Computed values

orthorhombic Sr2Pt2Ge in Fdd2, #43 by DFT-r2SCAN -> modulus of the germanium nuclear quadrupole coupling e²Qq/h 18.6 MHz, maximum germanium nuclear quadrupole resonance (NQR) frequency 3.07 MHz
tetragonal Ni8Al in I4/mmm, #139 by DFT-r2SCAN -> formation energy per atom -0.17 eV per atom